Relaxed structures from a DFT study of C on Ga's site in GaAl3P4 (P-43m)

They can include metastable forms and reference structures, such as a clean host or a free molecule. Learned potentials proposed many of the starting structures, and made any amorphous part.

A periodic cell (Al18CGa5P24, charge +1), relaxed in r2SCAN with forces of up to 0.22 eV/Å left:
48
Lattice="-5.4726 -5.4726 5.4726 -5.4726 5.4726 5.4726 -5.4726 0 -10.9453" pbc="T T T"
Al -8.146 0.063 -8.254
P -6.881 1.421 -6.807
Al -8.265 -2.793 -5.53
Ga -5.5 -0.003 -5.439
Al -8.273 2.815 -5.429
P -9.799 -4.314 -4.335
P -12.35 -1.352 -4.063
P -6.895 -1.428 -4.113
P -4.073 1.347 -4.053
P -9.572 1.365 -4.103
Al -10.991 -2.798 -2.794
Al -10.902 2.819 -2.814
Al -8.207 -0.022 -2.734
Al -2.681 -0.032 -2.671
Al -5.465 2.72 -2.724
P -9.571 -1.441 -1.422
P -4.124 -1.361 -1.362
P -12.297 1.426 -1.441
P -6.849 1.351 -1.354
P -9.587 4.126 -1.365
P -15.268 -1.125 -1.147
Ga -10.93 -0.002 -0.068
Al -8.208 -2.776 -0.003
Al -8.208 2.742 -0.003
Ga -5.483 -0.004 0.059
P -1.143 -1.12 1.138
P -9.566 1.352 1.349
P -12.291 -1.359 1.355
P -6.842 -1.443 1.417
P -4.119 1.425 1.434
P -6.828 4.126 1.359
Al -13.735 -0.032 2.665
Al -8.208 -0.023 2.727
Al -10.95 2.72 2.718
Al -5.423 -2.799 2.79
Al -5.513 2.818 2.806
P -12.342 1.348 4.047
P -9.521 -1.426 4.106
P -4.064 -1.351 4.057
P -6.843 1.364 4.096
P -6.618 -4.313 4.33
Ga -10.914 -0.002 5.431
Al -8.14 2.816 5.423
C -5.473 -5.455 5.471
Al -8.152 -2.791 5.524
Ga -5.471 0.004 5.469
P -9.533 1.423 6.8
Al -8.269 0.063 8.246

A periodic cell (Al18CGa5P24, charge -1), relaxed in r2SCAN with forces of up to 0.12 eV/Å left:
48
Lattice="-5.4726 -5.4726 5.4726 -5.4726 5.4726 5.4726 -5.4726 0 -10.9453" pbc="T T T"
Al -8.11 0.024 -8.301
P -9.505 -1.369 -6.878
P -6.891 1.466 -6.843
Ga -5.501 0.055 -5.485
Al -8.32 2.849 -5.459
Al -8.227 -2.74 -5.406
P -9.615 -4.103 -4.142
P -6.826 -1.338 -4.101
P -9.578 1.372 -4.105
P -12.347 -1.371 -4.038
Al -10.938 2.849 -2.851
Al -10.869 -2.739 -2.751
Al -5.487 -2.735 -2.736
Al -8.2 0.011 -2.728
Al -2.722 -0.027 -2.723
Al -13.773 0.016 -2.637
P -4.119 -1.383 -1.374
P -6.84 1.37 -1.351
P -12.32 1.46 -1.42
P -9.591 4.154 -1.397
P -9.552 -1.349 -1.344
Al -8.186 -2.741 0.02
Ga -10.957 0.044 -0.036
Ga -5.472 -0.039 0.037
Al -8.246 2.749 -0.028
P -6.859 4.086 1.34
P -9.568 -4.098 1.376
P -12.334 -1.323 1.37
P -9.578 1.369 1.375
P -4.114 1.365 1.387
P -6.811 -1.45 1.454
Al -10.95 -2.729 2.726
Al -8.218 -0.045 2.735
Al -13.717 0.108 2.701
Al -5.513 2.743 2.749
Al -5.424 -2.863 2.854
P -9.511 -1.46 4.126
P -6.863 1.331 4.089
P -12.287 1.359 4.124
P -6.695 -4.445 4.25
P -4.447 4.242 4.238
C -5.97 4.972 4.981
Al -8.194 2.742 5.449
Al -8.097 -2.859 5.514
Ga -10.908 -0.049 5.473
Ga -5.478 -0.02 5.465
P -6.707 4.248 6.508
P -9.561 1.352 6.834

A periodic cell (Al18CGa5P24, atomic moments summing to 0.4 μB), relaxed in r2SCAN:
48
Lattice="-5.4726 -5.4726 5.4726 -5.4726 5.4726 5.4726 -5.4726 0 -10.9453" pbc="T T T"
Al -8.142 0.041 -8.268
P -6.88 1.41 -6.818
Al -8.274 -2.801 -5.515
Ga -5.496 0.002 -5.452
Al -8.279 2.815 -5.458
P -9.773 -4.283 -4.302
P -6.892 -1.415 -4.118
P -9.572 1.369 -4.106
P -4.067 1.352 -4.066
Al -10.981 -2.804 -2.804
Al -10.921 2.818 -2.812
Al -8.211 -0.017 -2.736
Al -2.667 -0.012 -2.666
Al -5.456 2.727 -2.732
P -9.584 -1.427 -1.421
P -4.109 -1.37 -1.373
P -12.297 1.417 -1.428
P -6.84 1.357 -1.362
P -9.58 4.12 -1.366
Ga -10.943 -0.007 -0.051
Al -8.209 -2.752 -0.003
Ga -5.469 -0.01 0.042
Al -8.206 2.74 -0.001
P -1.171 -1.161 1.172
P -12.306 -1.367 1.364
P -6.831 -1.429 1.416
P -9.575 1.359 1.358
P -4.117 1.415 1.42
P -6.831 4.123 1.359
Al -13.749 -0.011 2.659
Al -8.204 -0.017 2.731
Al -10.961 2.728 2.724
Al -5.434 -2.804 2.8
Al -5.492 2.818 2.804
P -9.523 -1.416 4.111
P -4.064 -1.352 4.062
P -12.349 1.353 4.06
P -6.842 1.369 4.098
P -6.646 -4.283 4.299
Ga -10.916 0.005 5.442
Al -8.136 2.814 5.448
C -5.475 -5.461 5.472
Al -8.143 -2.799 5.509
Ga -5.472 -0.003 5.469
P -9.535 1.412 6.813
P -6.877 -1.352 6.878
Al -8.273 0.04 8.262
P -9.771 -1.164 9.765

A periodic cell (Al36CGa11P48, charge +1), relaxed in r2SCAN with forces of up to 0.10 eV/Å left:
96
Lattice="5.4726 10.9453 5.4726 5.4726 5.4726 -10.9453 -5.4726 10.9453 -5.4726" pbc="T T T"
Al 0.047 13.757 -13.749
P 1.369 15.067 -12.309
Al 2.734 19.158 -10.958
C 5.472 5.494 -10.944
Al 2.793 8.169 -10.899
Ga 0.001 10.972 -10.936
Al 2.745 13.704 -10.939
Ga 0.012 16.45 -10.94
P 4.104 9.606 -9.572
P 1.37 12.346 -9.569
P -1.363 15.082 -9.583
P 4.105 15.077 -9.569
P 1.374 17.813 -9.564
P 4.108 20.524 -9.584
Al 2.797 5.541 -8.271
Al 5.434 8.163 -8.271
Al -0.023 8.247 -8.187
Al 2.733 10.973 -8.201
Al 0.006 13.726 -8.206
Al 5.47 13.705 -8.208
Al 2.737 16.444 -8.193
Al 5.483 19.168 -8.199
Al 2.757 21.921 -8.226
Al -2.798 11.012 -8.149
P 6.835 9.538 -6.896
P 4.129 23.323 -6.896
P 4.099 6.871 -6.83
P 1.364 9.608 -6.837
P -1.358 12.343 -6.846
P 4.102 12.344 -6.841
P 1.36 15.093 -6.818
P 6.838 15.077 -6.84
P 4.092 17.827 -6.825
P 6.879 20.496 -6.816
P 1.383 20.562 -6.847
Al 2.759 2.774 -5.496
Ga 0.012 5.499 -5.472
Al 2.74 8.253 -5.465
Ga 0.006 10.976 -5.462
Ga 5.506 10.97 -5.509
Al -2.799 13.637 -5.513
Al 2.741 13.718 -5.466
Al 8.278 13.761 -5.518
Ga 5.461 16.444 -5.471
Al -2.802 8.284 -5.427
Ga -0.037 16.443 -5.44
Al 2.715 19.185 -5.449
P -4.323 12.119 -4.324
P 9.796 15.291 -4.326
P 1.378 6.872 -4.103
P -1.362 9.595 -4.104
P 4.129 9.621 -4.112
P 1.381 12.343 -4.102
P 6.904 12.376 -4.133
P -1.421 15.009 -4.112
P 4.099 15.088 -4.089
P 6.819 17.82 -4.093
P 4.049 20.566 -4.058
P 1.34 17.85 -4.044
Al -2.793 10.927 -2.793
Al 5.497 13.712 -2.758
Al 0.046 2.694 -2.681
Al -2.719 5.469 -2.718
Al 2.746 5.499 -2.739
Al 0.009 8.232 -2.729
Al 5.481 8.244 -2.733
Al 2.75 10.972 -2.738
Al -0.011 13.687 -2.738
Al 2.719 16.449 -2.717
Al -0.045 19.233 -2.667
P 1.371 4.133 -1.371
P -1.364 6.865 -1.367
P 4.105 6.873 -1.372
P 1.378 9.604 -1.368
P -1.409 12.317 -1.41
P 4.119 12.354 -1.384
P 1.365 15.051 -1.364
P 6.89 15.093 -1.425
P -1.381 17.784 -1.381
P 4.051 17.849 -1.345
P 1.149 20.762 -1.151
Ga 0.005 5.501 0.005
Al 2.737 8.231 -0.001
Ga 0.002 10.963 0.002
Ga 5.474 10.973 -0.012
Al 2.749 13.693 0.012
Ga -0.002 16.423 -0.003
P 6.854 12.347 1.345
P 1.371 6.872 1.372
P 4.108 9.604 1.364
P 1.411 12.327 1.411
P 4.13 15.024 1.407
P 1.378 17.779 1.376
Al 2.721 5.466 2.719
Al 2.796 10.933 2.794
P 4.322 12.125 4.322

A periodic cell (Al36CGa11P48, charge -1), relaxed in r2SCAN with forces of up to 0.11 eV/Å left:
96
Lattice="5.4726 10.9453 5.4726 5.4726 5.4726 -10.9453 -5.4726 10.9453 -5.4726" pbc="T T T"
Al 0.021 13.803 -13.799
P 1.387 15.09 -12.348
Al 2.724 13.703 -10.97
Ga 0.008 16.441 -10.972
Al 2.855 8.098 -10.917
Ga 0.001 10.956 -10.945
Al 2.759 19.18 -10.932
P 4.13 9.56 -9.554
P 1.373 12.329 -9.579
P -1.364 15.07 -9.595
P 4.094 15.064 -9.588
P 1.376 17.806 -9.579
P 4.13 20.538 -9.551
Al 2.851 5.503 -8.321
Al -0.018 8.228 -8.198
Al 5.574 8.197 -8.222
Al 2.74 10.938 -8.22
Al -0.012 13.693 -8.213
Al 5.448 13.675 -8.228
Al 2.739 16.436 -8.207
Al 5.506 19.159 -8.19
Al 2.754 21.923 -8.213
Al -2.845 10.975 -8.098
P 4.117 6.88 -6.864
P 6.809 15.036 -6.866
P 4.14 23.329 -6.905
P 1.356 9.599 -6.841
P 6.85 9.604 -6.812
P -1.387 12.349 -6.833
P 4.089 12.322 -6.84
P 1.369 15.063 -6.847
P 4.103 17.814 -6.832
P 1.386 20.548 -6.845
P 6.909 20.471 -6.8
Al 2.751 2.756 -5.496
Ga 0.004 5.483 -5.474
Al 2.735 8.22 -5.487
Al -2.85 8.33 -5.456
Ga -0.022 10.968 -5.467
Ga 5.48 10.97 -5.463
Al 2.737 13.703 -5.468
Al 8.219 13.702 -5.516
Ga 0.012 16.444 -5.469
Ga 5.477 16.421 -5.482
Al 2.738 19.184 -5.452
Al -2.745 13.67 -5.378
P 9.705 15.189 -4.45
P 1.371 6.855 -4.102
P -1.4 9.617 -4.091
P 4.101 9.59 -4.107
P -4.127 12.315 -4.134
P 1.372 12.335 -4.101
P 6.857 12.347 -4.106
P -1.335 15.076 -4.1
P 4.104 15.076 -4.091
P 1.37 17.821 -4.092
P 6.832 17.8 -4.098
P 4.048 20.57 -4.045
Al -0.021 8.23 -2.753
Al -2.757 11.067 -2.761
Al -2.722 5.456 -2.727
Al 2.731 5.465 -2.737
Al 5.483 8.231 -2.74
Al 2.742 10.963 -2.738
Al 0.015 13.707 -2.717
Al 5.496 13.711 -2.739
Al -2.736 16.406 -2.741
Al 2.735 16.452 -2.722
Al -0.041 19.176 -2.73
Al 0.035 2.625 -2.619
P -1.368 6.849 -1.373
P 4.109 6.852 -1.389
P 1.362 9.59 -1.383
P 4.118 12.341 -1.374
P 6.904 15.097 -1.43
P -1.384 17.775 -1.387
P 1.396 4.09 -1.347
P -1.342 12.341 -1.344
P 1.399 15.064 -1.347
P 4.046 17.857 -1.337
P 1.027 20.662 -1.243
Ga 0 5.459 -0.003
Al 2.721 8.202 -0.028
Ga 5.467 10.948 0.001
Ga 0.016 10.963 0.011
Al 2.759 13.685 0.029
Ga 0.001 16.433 -0.004
P 4.082 9.564 1.332
P 1.366 6.842 1.363
P 1.397 12.313 1.394
P 6.851 12.327 1.355
P 4.151 14.995 1.433
P 1.381 17.789 1.378
Al 2.758 10.909 2.755
P 4.246 11.985 4.242
C 4.962 10.432 4.959

A periodic cell (Al36CGa11P48, atomic moments summing to 0.4 μB), relaxed in r2SCAN:
96
Lattice="5.4726 10.9453 5.4726 5.4726 5.4726 -10.9453 -5.4726 10.9453 -5.4726" pbc="T T T"
Al 0.012 13.761 -13.754
P 1.365 15.063 -12.318
Ga 0.005 16.442 -10.95
Al 2.737 19.157 -10.958
C 5.472 5.495 -10.942
Al 2.803 8.158 -10.92
Ga -0.001 10.956 -10.941
Al 2.738 13.699 -10.946
P 4.103 9.597 -9.572
P 1.37 12.336 -9.573
P -1.365 15.072 -9.585
P 4.103 15.067 -9.571
P 1.371 17.806 -9.569
P 4.11 20.522 -9.582
Al 2.801 5.504 -8.277
Al 5.454 8.156 -8.277
Al -0.023 8.231 -8.194
Al 2.734 10.964 -8.204
Al 0.001 13.709 -8.208
Al 5.478 13.702 -8.204
Al 2.738 16.438 -8.197
Al 5.488 19.162 -8.201
Al 2.755 21.915 -8.22
Al -2.805 10.975 -8.145
P 6.834 9.541 -6.888
P 4.132 23.306 -6.886
P 4.096 6.864 -6.841
P 1.361 9.599 -6.84
P -1.37 12.336 -6.849
P 4.104 12.337 -6.841
P 1.363 15.078 -6.826
P 6.848 15.069 -6.835
P 4.095 17.818 -6.827
P 6.881 20.493 -6.819
P 1.381 20.553 -6.842
Al 2.752 2.76 -5.496
Ga 0.006 5.483 -5.473
Al 2.737 8.238 -5.471
Al -2.807 8.289 -5.462
Ga -0.004 10.969 -5.468
Ga 5.504 10.96 -5.499
Al -2.806 13.629 -5.492
Al 2.742 13.708 -5.466
Al 8.287 13.765 -5.483
Ga 5.474 16.441 -5.469
Ga -0.027 16.432 -5.443
Al 2.719 19.175 -5.447
P -4.303 12.148 -4.302
P 9.767 15.27 -4.294
P 1.374 6.862 -4.103
P -1.373 9.592 -4.107
P 4.121 9.606 -4.11
P 1.376 12.335 -4.102
P 6.896 12.361 -4.132
P -1.415 15.013 -4.112
P 4.104 15.08 -4.092
P 1.341 17.833 -4.052
P 6.831 17.814 -4.091
P 4.057 20.559 -4.065
Al -2.806 10.944 -2.805
Al 5.5 13.702 -2.754
Al 0.025 2.684 -2.671
Al -2.727 5.467 -2.727
Al 2.742 5.49 -2.738
Al 0.001 8.228 -2.736
Al 5.481 8.236 -2.731
Al 2.748 10.966 -2.737
Al -0.012 13.686 -2.736
Al 2.726 16.443 -2.72
Al -0.009 19.238 -2.66
P 1.372 4.124 -1.372
P -1.367 6.859 -1.369
P 4.105 6.865 -1.37
P 1.376 9.594 -1.37
P -1.406 12.31 -1.407
P 4.118 12.346 -1.38
P 1.367 15.049 -1.363
P 6.881 15.086 -1.416
P -1.376 17.795 -1.377
P 4.061 17.832 -1.342
P 1.181 20.74 -1.181
Ga 0.003 5.488 0.003
Al 2.742 8.229 0.005
Ga 0.001 10.957 0.001
Ga 5.476 10.969 0
Al 2.745 13.688 0.016
Ga 0 16.431 -0.001
P 1.371 6.863 1.371
P 4.112 9.596 1.373
P 1.406 12.312 1.406
P 6.855 12.341 1.356
P 4.127 15.02 1.408
P 1.377 17.793 1.375
Al 2.729 5.469 2.728
Al 2.808 10.946 2.807
P 4.303 12.149 4.303

A periodic cell (Al18CGa5P24, charge +1), relaxed in HSE06:
48
Lattice="-5.4726 -5.4726 5.4726 -5.4726 5.4726 5.4726 -5.4726 0 -10.9453" pbc="T T T"
Al -8.143 0.073 -8.259
P -6.89 1.427 -6.798
Al -8.269 -2.798 -5.539
Ga -5.505 -0.003 -5.435
Al -8.28 2.822 -5.424
P -9.801 -4.311 -4.335
P -6.901 -1.436 -4.118
P -4.063 1.339 -4.054
P -9.564 1.359 -4.098
Al -11.005 -2.802 -2.8
Al -10.892 2.828 -2.82
Al -8.201 -0.026 -2.728
Al -2.673 -0.037 -2.666
Al -5.456 2.718 -2.729
P -9.578 -1.45 -1.431
P -4.129 -1.36 -1.365
P -12.286 1.435 -1.449
P -6.837 1.351 -1.354
P -9.585 4.126 -1.356
Ga -10.932 -0.006 -0.075
Al -8.208 -2.771 -0.003
Al -8.206 2.734 -0.002
Ga -5.483 -0.007 0.066
P -1.146 -1.118 1.14
P -9.578 1.351 1.347
P -12.286 -1.36 1.357
P -6.837 -1.45 1.427
P -4.129 1.434 1.441
P -6.828 4.127 1.35
Al -13.742 -0.038 2.659
Al -8.215 -0.026 2.722
Al -10.959 2.717 2.722
Al -5.412 -2.804 2.794
Al -5.521 2.826 2.813
P -12.353 1.34 4.047
P -9.513 -1.436 4.112
P -4.058 -1.342 4.053
P -6.85 1.359 4.091
P -6.616 -4.311 4.331
Ga -10.909 -0.001 5.427
Al -8.136 2.823 5.416
C -5.475 -5.454 5.473
Al -8.146 -2.797 5.534
Ga -5.469 0.009 5.467
P -9.524 1.426 6.794
P -6.882 -1.34 6.883
Al -8.271 0.069 8.253
P -9.797 -1.12 9.798

A periodic cell (Al18CGa5P24, charge -1), relaxed in HSE06:
48
Lattice="-5.4726 -5.4726 5.4726 -5.4726 5.4726 5.4726 -5.4726 0 -10.9453" pbc="T T T"
Al -8.101 0.027 -8.301
P -9.488 -1.374 -6.879
P -6.89 1.478 -6.844
Ga -5.494 0.067 -5.489
Al -8.325 2.851 -5.456
Al -8.228 -2.747 -5.396
P -9.624 -4.11 -4.152
P -6.82 -1.331 -4.113
P -9.587 1.365 -4.111
P -12.343 -1.373 -4.024
Al -10.938 2.852 -2.857
Al -10.859 -2.745 -2.753
Al -5.491 -2.733 -2.739
Al -8.207 0.001 -2.733
Al -2.724 -0.028 -2.723
Al -5.484 2.74 -2.744
Al -13.777 0.014 -2.631
P -4.124 -1.382 -1.373
P -6.848 1.36 -1.351
P -12.327 1.47 -1.427
P -9.59 4.16 -1.404
P -9.569 -1.339 -1.335
Al -8.183 -2.743 0.002
Ga -5.478 -0.043 0.043
Ga -10.971 0.058 -0.03
Al -8.249 2.75 -0.03
P -6.861 4.085 1.34
P -9.56 -4.086 1.376
P -12.338 -1.32 1.375
P -9.575 1.367 1.381
P -4.11 1.363 1.387
P -6.815 -1.464 1.456
Al -8.208 -0.043 2.74
Al -13.722 0.119 2.694
Al -5.51 2.746 2.748
Al -5.42 -2.863 2.864
P -9.504 -1.466 4.122
P -12.274 1.343 4.123
P -6.855 1.337 4.095
P -6.7 -4.445 4.248
P -4.451 4.24 4.239
C -5.974 4.971 4.978
Al -8.195 2.746 5.449
Al -8.09 -2.859 5.52
Ga -10.896 -0.053 5.479
Ga -5.477 -0.038 5.46
P -6.71 4.247 6.505
P -9.557 1.356 6.842

A periodic cell (Al18CGa5P24, charge +1), relaxed in DD-RSH-CAM with forces of up to 0.16 eV/Å left:
48
Lattice="-5.4726 -5.4726 5.4726 -5.4726 5.4726 5.4726 -5.4726 0 -10.9453" pbc="T T T"
Al -8.142 0.073 -8.26
P -6.893 1.431 -6.8
Al -8.27 -2.799 -5.539
Ga -5.506 -0.002 -5.434
Al -8.281 2.824 -5.424
P -9.8 -4.309 -4.333
P -6.906 -1.44 -4.116
P -9.562 1.361 -4.095
P -4.059 1.341 -4.05
Al -11.005 -2.804 -2.801
Al -10.892 2.83 -2.822
Al -8.201 -0.027 -2.728
Al -2.671 -0.037 -2.665
Al -5.456 2.718 -2.729
P -12.288 1.439 -1.453
P -9.576 -1.455 -1.435
P -4.128 -1.361 -1.367
P -6.839 1.353 -1.357
P -9.583 4.124 -1.357
P -15.268 -1.121 -1.148
Ga -10.932 -0.006 -0.077
Al -8.208 -2.773 -0.003
Al -8.206 2.734 -0.002
Ga -5.483 -0.007 0.068
P -1.148 -1.12 1.141
P -9.576 1.353 1.35
P -6.84 -1.454 1.43
P -12.288 -1.362 1.359
P -4.127 1.438 1.445
P -6.83 4.125 1.352
Al -13.744 -0.038 2.658
Al -8.215 -0.026 2.722
Al -10.959 2.717 2.722
Al -5.412 -2.805 2.795
Al -5.521 2.828 2.815
P -4.055 -1.344 4.05
P -12.357 1.341 4.043
P -9.509 -1.44 4.11
P -6.853 1.361 4.089
P -6.617 -4.309 4.329
Ga -10.908 -0.001 5.425
Al -8.135 2.824 5.416
C -5.475 -5.454 5.473
Al -8.145 -2.799 5.534
Ga -5.469 0.008 5.467
P -9.52 1.43 6.795
P -6.886 -1.342 6.887
Al -8.272 0.069 8.254

A periodic cell (Al18CGa5P24, net moment 1 μB), relaxed in DD-RSH-CAM:
48
Lattice="-5.4726 -5.4726 5.4726 -5.4726 5.4726 5.4726 -5.4726 0 -10.9453" pbc="T T T"
Al -8.132 0.035 -8.27
P -6.883 1.416 -6.813
Al -8.281 -2.813 -5.514
Al -8.286 2.826 -5.46
Ga -5.501 -0.001 -5.445
P -9.785 -4.295 -4.315
P -6.899 -1.428 -4.118
P -4.063 1.346 -4.06
P -9.566 1.374 -4.1
Al -10.98 -2.816 -2.813
Al -10.924 2.83 -2.822
Al -8.207 -0.02 -2.735
Al -2.661 -0.008 -2.652
Al -5.457 2.727 -2.735
P -9.583 -1.438 -1.429
P -4.114 -1.364 -1.365
P -12.299 1.424 -1.445
P -6.842 1.359 -1.362
P -9.582 4.126 -1.371
Ga -10.94 -0.003 -0.064
Al -8.208 -2.759 -0.004
Al -8.207 2.745 -0.003
Ga -5.474 -0.003 0.059
P -1.161 -1.149 1.16
P -12.303 -1.364 1.359
P -6.832 -1.44 1.424
P -9.573 1.359 1.356
P -4.114 1.425 1.436
P -6.832 4.126 1.364
Al -13.755 -0.007 2.646
Al -8.207 -0.02 2.728
Al -10.958 2.728 2.727
Al -5.434 -2.816 2.809
Al -5.489 2.831 2.815
P -9.516 -1.428 4.111
P -4.062 -1.351 4.061
P -12.351 1.347 4.052
P -6.848 1.375 4.092
P -6.633 -4.296 4.311
Ga -10.913 -0.002 5.436
C -5.476 -5.46 5.474
Al -8.133 -2.811 5.507
Ga -5.471 0.008 5.469
Al -8.13 2.824 5.452
P -9.533 1.415 6.806
P -6.878 -1.352 6.878
Al -8.283 0.033 8.262
P -9.782 -1.148 9.778

A periodic cell (Al18CGa5P24, charge -1), relaxed in DD-RSH-CAM with forces of up to 0.17 eV/Å left:
48
Lattice="-5.4726 -5.4726 5.4726 -5.4726 5.4726 5.4726 -5.4726 0 -10.9453" pbc="T T T"
Al -8.099 0.029 -8.299
P -9.482 -1.376 -6.881
P -6.891 1.483 -6.846
Ga -5.495 0.069 -5.488
Al -8.324 2.852 -5.454
Al -8.232 -2.751 -5.395
P -9.636 -4.12 -4.163
P -6.824 -1.335 -4.112
P -9.585 1.367 -4.109
P -12.345 -1.376 -4.02
Al -10.937 2.853 -2.856
Al -10.858 -2.748 -2.757
Al -5.492 -2.733 -2.739
Al -8.207 0.002 -2.733
Al -2.722 -0.03 -2.721
Al -5.483 2.74 -2.745
Al -13.775 0.014 -2.629
P -4.123 -1.384 -1.375
P -6.85 1.362 -1.353
P -12.33 1.476 -1.43
P -9.587 4.16 -1.406
P -9.568 -1.343 -1.339
Al -8.183 -2.743 0.001
Ga -5.478 -0.041 0.045
Ga -10.971 0.059 -0.033
Al -8.25 2.749 -0.03
P -6.862 4.083 1.339
P -9.554 -4.085 1.381
P -12.34 -1.321 1.378
P -9.573 1.369 1.383
P -4.107 1.368 1.393
P -6.817 -1.469 1.46
Al -8.209 -0.045 2.74
Al -13.726 0.121 2.69
Al -5.512 2.749 2.75
Al -5.419 -2.862 2.866
P -9.501 -1.471 4.12
P -12.278 1.343 4.119
P -6.857 1.338 4.092
P -6.699 -4.442 4.249
P -4.447 4.24 4.24
C -5.977 4.968 4.975
Al -8.193 2.748 5.448
Al -8.089 -2.858 5.521
Ga -10.894 -0.051 5.479
Ga -5.477 -0.039 5.459
P -6.71 4.248 6.51
P -9.551 1.361 6.846

A periodic cell (Al18CGa5P24, net moment 1 μB), relaxed in HSE06:
48
Lattice="-5.4726 -5.4726 5.4726 -5.4726 5.4726 5.4726 -5.4726 0 -10.9453" pbc="T T T"
Al -8.142 0.041 -8.261
P -6.882 1.418 -6.811
Al -8.29 -2.802 -5.509
Al -8.287 2.823 -5.452
Ga -5.503 0.006 -5.443
P -9.791 -4.292 -4.307
P -6.89 -1.421 -4.114
P -4.069 1.349 -4.054
P -9.573 1.37 -4.101
Al -10.987 -2.803 -2.808
Al -10.927 2.824 -2.814
Al -5.491 -2.748 -2.738
Al -8.216 -0.025 -2.733
Al -2.666 -0.014 -2.656
Al -5.467 2.721 -2.725
P -9.585 -1.434 -1.412
P -4.114 -1.367 -1.362
P -12.302 1.424 -1.423
P -6.853 1.351 -1.355
P -9.593 4.123 -1.359
Ga -10.948 -0.008 -0.052
Al -8.208 -2.763 0.002
C -0.009 0.008 0.004
Al -8.22 2.737 0.001
Ga -5.48 -0.009 0.052
P -1.173 -1.154 1.168
P -12.308 -1.365 1.37
P -6.838 -1.433 1.425
P -9.583 1.353 1.363
P -4.125 1.416 1.43
P -6.84 4.112 1.367
Al -13.763 -0.012 2.657
Al -8.216 -0.024 2.736
Al -5.447 -2.819 2.808
Al -5.495 2.823 2.819
P -9.529 -1.427 4.118
P -4.08 -1.351 4.061
P -12.347 1.339 4.063
P -6.853 1.368 4.097
P -6.643 -4.3 4.315
Ga -10.923 -0.011 5.449
Al -8.142 -2.808 5.514
Ga -5.477 0.004 5.471
Al -8.138 2.814 5.455
P -9.543 1.403 6.814
P -6.888 -1.345 6.878
Al -8.283 0.038 8.275
P -9.789 -1.15 9.784
